r2SCAN run on Nb4Ca3CsO13 (Pmc21, orthorhombic) finished: net spin moment = 0.00 μB/atom